Calculated properties

Ag2Sc2SnS6 (C2/m) | r2SCAN shifted to the HSE06 gap | refractive index n (λ → ∞): 2.72 | electronic dielectric constant: 7.38 | 589 nm refractive index: 3.06 | birefringence Δn at long wavelengths: 0.093 | birefringence (λ = 589 nm): 0.341 | photon energy hν at the 1 per micron onset of direct absorption: 1.79 eV
europium(II) thiocyanate (C2/c) | r2SCAN shifted to the HSE06 gap | refractive index n (λ → ∞): 2.00 | electronic dielectric constant: 4.00 | 589 nm refractive index: 2.09 | birefringence Δn at long wavelengths: 0.441 | birefringence (λ = 589 nm): 0.489 | constringence: 11
In₄AtBr₃ (Cmmm) | r2SCAN+rVV10 shifted to the HSE06 gap | refractive index n (λ → ∞): 2.64 | electronic dielectric constant: 6.99 | 589 nm refractive index: 3.01 | birefringence Δn at long wavelengths: 0.017 | birefringence (λ = 589 nm): 0.036 | photon energy hν at the 1 per micron onset of direct absorption: 1.44 eV
NaGeSe₂ (P2/m) | r2SCAN+rVV10 shifted to the HSE06 gap | refractive index n (λ → ∞): 2.44 | electronic dielectric constant: 5.98 | 589 nm refractive index: 2.65 | birefringence Δn at long wavelengths: 0.205 | birefringence (λ = 589 nm): 0.237 | photon energy hν at the 1 per micron onset of direct absorption: 1.58 eV
strontium yttrium copper sulfide SrYCuS₃ (Cmcm) | r2SCAN shifted to the HSE06 gap | refractive index n (λ → ∞): 2.40 | electronic dielectric constant: 5.77 | 589 nm refractive index: 2.54 | birefringence Δn at long wavelengths: 0.078 | birefringence (λ = 589 nm): 0.087 | photon energy hν at the 1 per micron onset of direct absorption: 2.93 eV
lithium silver fluoride Li₂AgF₄ (C2/c) | r2SCAN shifted to the HSE06 gap | refractive index n (λ → ∞): 1.63 | electronic dielectric constant: 2.65 | 589 nm refractive index: 1.69 | birefringence Δn at long wavelengths: 0.230 | birefringence (λ = 589 nm): 0.296 | constringence: 10
La₂Te₂S (Ibam) | r2SCAN+rVV10 shifted to the HSE06 gap | refractive index n (λ → ∞): 2.77 | electronic dielectric constant: 7.66 | 589 nm refractive index: 3.21 | birefringence Δn at long wavelengths: 0.125 | birefringence (λ = 589 nm): 0.402 | photon energy hν at the 1 per micron onset of direct absorption: 1.99 eV
lead europium tin telluride PbEu₂SnTe₄ (P4/mmm) | r2SCAN+rVV10 shifted to the HSE06 gap | refractive index n (λ → ∞): 3.92 | electronic dielectric constant: 15.4 | 589 nm refractive index: 4.37 | birefringence Δn at long wavelengths: 0.167 | birefringence (λ = 589 nm): 0.788 | photon energy hν at the 1 per micron onset of direct absorption: 1.09 eV
lutetium osmium oxide Lu₅Os₂O₁₂ (C2/m) | r2SCAN shifted to the HSE06 gap | refractive index n (λ → ∞): 2.35 | electronic dielectric constant: 5.51 | 589 nm refractive index: 2.24 | birefringence Δn at long wavelengths: 0.447 | birefringence (λ = 589 nm): 0.226 | photon energy hν at the 1 per micron onset of direct absorption: 1.49 eV
K₃BS₃ (P2₁/c) | r2SCAN+rVV10 shifted to the HSE06 gap | refractive index n (λ → ∞): 1.87 | electronic dielectric constant: 3.52 | 589 nm refractive index: 1.93 | birefringence Δn at long wavelengths: 0.099 | birefringence (λ = 589 nm): 0.117 | constringence: 21
C₁₂H₃₂Cl₂MgN₄O₆ (P-1) | r2SCAN+rVV10 shifted to the HSE06 gap | refractive index n (λ → ∞): 1.58 | electronic dielectric constant: 2.50 | 589 nm refractive index: 1.60 | birefringence Δn at long wavelengths: 0.112 | birefringence (λ = 589 nm): 0.121 | constringence: 48
yttrium titanium tin oxide Y₄Ti₃SnO₁₄ (R-3m) | r2SCAN shifted to the HSE06 gap | refractive index n (λ → ∞): 2.10 | electronic dielectric constant: 4.42 | 589 nm refractive index: 2.16 | birefringence Δn at long wavelengths: 0.041 | birefringence (λ = 589 nm): 0.050 | constringence: 29
Rb3Co2H9 (P63/mmc) | r2SCAN shifted to the HSE06 gap | refractive index n (λ → ∞): 1.67 | electronic dielectric constant: 2.79 | 589 nm refractive index: 1.70 | birefringence Δn at long wavelengths: 0.098 | birefringence (λ = 589 nm): 0.110 | constringence: 32
ordered Hg₀.₅Zn₀.₅S (Cm) | r2SCAN shifted to the HSE06 gap | refractive index n (λ → ∞): 2.55 | electronic dielectric constant: 6.53 | 589 nm refractive index: 2.78 | birefringence Δn at long wavelengths: 0.058 | birefringence (λ = 589 nm): 0.132 | photon energy hν at the 1 per micron onset of direct absorption: 1.60 eV
C₁₂H₃₆AgBiI₁₂N₄ (P-1) | r2SCAN+rVV10 shifted to the HSE06 gap | refractive index n (λ → ∞): 2.06 | electronic dielectric constant: 4.23 | 589 nm refractive index: 2.20 | birefringence Δn at long wavelengths: 0.096 | birefringence (λ = 589 nm): 0.115 | constringence: 8.1
RbKMnO4 (Pnma) | r2SCAN+U shifted to the HSE06 gap | refractive index n (λ → ∞): 1.86 | electronic dielectric constant: 3.47 | 589 nm refractive index: 2.02 | birefringence Δn at long wavelengths: 0.040 | birefringence (λ = 589 nm): 0.057 | photon energy hν at the 1 per micron onset of direct absorption: 1.98 eV
RbBi(SCN)₄ (P2₁2₁2) | r2SCAN shifted to the HSE06 gap | refractive index n (λ → ∞): 2.08 | electronic dielectric constant: 4.33 | 589 nm refractive index: 2.20 | birefringence Δn at long wavelengths: 0.333 | birefringence (λ = 589 nm): 0.407 | constringence: 12
potassium silver aluminum chloride KAgAl₂Cl₈ (R-3) | r2SCAN+rVV10 shifted to the HSE06 gap | refractive index n (λ → ∞): 1.69 | electronic dielectric constant: 2.86 | 589 nm refractive index: 1.71 | birefringence Δn at long wavelengths: 0.006 | birefringence (λ = 589 nm): 0.006 | constringence: 49
Cs₂Pb(SO₄)₂ (R-3m) | r2SCAN shifted to the HSE06 gap with spin–orbit coupling | refractive index n (λ → ∞): 1.73 | electronic dielectric constant: 3.01 | 589 nm refractive index: 1.76 | birefringence Δn at long wavelengths: 0.003 | birefringence (λ = 589 nm): 0.004 | constringence: 45
strontium indium sulfide (Fddd) | r2SCAN+rVV10 shifted to the HSE06 gap | refractive index n (λ → ∞): 2.29 | electronic dielectric constant: 5.24 | 589 nm refractive index: 2.40 | birefringence Δn at long wavelengths: 0.167 | birefringence (λ = 589 nm): 0.198 | constringence: 15
gadolinium titanium oxide GdTi₂O₅ (Pbam) | r2SCAN+U shifted to the HSE06 gap | refractive index n (λ → ∞): 2.28 | electronic dielectric constant: 5.20 | 589 nm refractive index: 2.55 | birefringence Δn at long wavelengths: 0.104 | birefringence (λ = 589 nm): 0.297 | photon energy hν at the 1 per micron onset of direct absorption: 1.80 eV
rubidium cobalt hydride RbCoH₄ (C2/m) | r2SCAN shifted to the HSE06 gap | refractive index n (λ → ∞): 2.11 | electronic dielectric constant: 4.45 | 589 nm refractive index: 2.56 | birefringence Δn at long wavelengths: 0.900 | birefringence (λ = 589 nm): 1.811 | photon energy hν at the 1 per micron onset of direct absorption: 2.46 eV
dysprosium oxymolybdate (C2/c) | r2SCAN shifted to the HSE06 gap | refractive index n (λ → ∞): 2.14 | electronic dielectric constant: 4.57 | 589 nm refractive index: 2.20 | birefringence Δn at long wavelengths: 0.102 | birefringence (λ = 589 nm): 0.117 | constringence: 25
KYSiS₄ (P2₁) | r2SCAN shifted to the HSE06 gap | refractive index n (λ → ∞): 2.12 | electronic dielectric constant: 4.50 | 589 nm refractive index: 2.20 | birefringence Δn at long wavelengths: 0.083 | birefringence (λ = 589 nm): 0.098 | constringence: 21
BaSrCaMoO₆ (F-43m) | r2SCAN shifted to the HSE06 gap | refractive index n (λ → ∞): 2.12 | electronic dielectric constant: 4.50 | 589 nm refractive index: 2.20 | constringence: 18 | photon energy hν at the 1 per micron onset of direct absorption: 3.83 eV | calculated onset–gap separation (E_onset − E_gap): 0.39 eV
Cs2LiMoCl6 (R-3m) | r2SCAN+U+rVV10 shifted to the HSE06 gap | refractive index n (λ → ∞): 1.84 | electronic dielectric constant: 3.37 | 589 nm refractive index: 1.88 | birefringence Δn at long wavelengths: 0.009 | birefringence (λ = 589 nm): 0.011 | constringence: 29
Mg7FeSi4O16 (P-1) | r2SCAN+U shifted to the HSE06 gap | refractive index n (λ → ∞): 1.66 | electronic dielectric constant: 2.77 | 589 nm refractive index: 1.68 | birefringence Δn at long wavelengths: 0.029 | birefringence (λ = 589 nm): 0.030 | constringence: 66 [experimental value: Mg1.750Fe0.250SiO4 (alloy, olivine, Pnma): refractive index = 1.6921 (single crystal, at 589 nm, greatest principal value, natural crystal, Fe includes minor Mn, Abbe crystal refractometer)]
Ca(ClO₄)₂·4H₂O (P-1) | r2SCAN+rVV10 shifted to the HSE06 gap | refractive index n (λ → ∞): 1.55 | electronic dielectric constant: 2.40 | 589 nm refractive index: 1.56 | birefringence Δn at long wavelengths: 0.019 | birefringence (λ = 589 nm): 0.018 | constringence: 80
RbUO₃Br (P2₁/m) | r2SCAN shifted to the HSE06 gap with spin–orbit coupling | refractive index n (λ → ∞): 1.86 | electronic dielectric constant: 3.46 | 589 nm refractive index: 1.93 | birefringence Δn at long wavelengths: 0.081 | birefringence (λ = 589 nm): 0.147 | constringence: 14
RaHg2F8 (I422) | r2SCAN shifted to the HSE06 gap | refractive index n (λ → ∞): 1.69 | electronic dielectric constant: 2.84 | 589 nm refractive index: 1.77 | birefringence Δn at long wavelengths: 0.111 | birefringence (λ = 589 nm): 0.168 | photon energy hν at the 1 per micron onset of direct absorption: 2.37 eV
C4H6Cl4Cu4N4 (P21/c) | r2SCAN+rVV10 shifted to the HSE06 gap | refractive index n (λ → ∞): 2.47 | electronic dielectric constant: 6.12 | 589 nm refractive index: 1.58 | birefringence Δn at long wavelengths: 0.392 | birefringence (λ = 589 nm): 0.291 | photon energy hν at the 1 per micron onset of direct absorption: 1.34 eV
strontium plutonium bromide SrPuBr₄ (R-3m) | r2SCAN+rVV10 shifted to the HSE06 gap | refractive index n (λ → ∞): 2.06 | electronic dielectric constant: 4.26 | 589 nm refractive index: 2.24 | birefringence Δn at long wavelengths: 0.107 | birefringence (λ = 589 nm): 0.140 | photon energy hν at the 1 per micron onset of direct absorption: 1.54 eV